Computed values

r²SCAN gives Sc at the Σ7 (321)[-111] symmetric tilt grain boundary in bcc Mo (substituting on the most compressed Mo site, one solute atom per 0.93 nm²) (remark: this method missed its lab check) a segregation energy from a substitutional site in bulk Mo (negative if bound) of 0.28 eV.